[r2SCAN+rVV10] Na3 Pu2 Se6 Tl1 (C2/m, #12): energy separation to the next valence band of the same spin = 0.00 eV
[r2SCAN] C3 Mn1 N3 Na1 (R-3, #148): energy separation to the next valence band of the same spin = 0.10 eV
[r2SCAN+U] F2 Fe1 Li1 O8 P2 V1 (P1, #1): energy separation to the next valence band of the same spin = 0.45 eV
[r2SCAN] CaTcO4 (I41/a): energy separation to the next valence band of the same spin = 2.55 eV
[r2SCAN+U] Co1 Mg2 O6 W1 (R3, #146): energy separation to the next valence band of the same spin = 0.15 eV
[r2SCAN] Cu2ZnO3 (Pmmn): energy separation to the next valence band of the same spin = 0.00 eV
[r2SCAN+U] FePO4 (I-4): energy separation to the next valence band of the same spin = 0.00 eV
[r2SCAN] KRu(SO4)2 (C2/m): energy separation to the next valence band of the same spin = 0.29 eV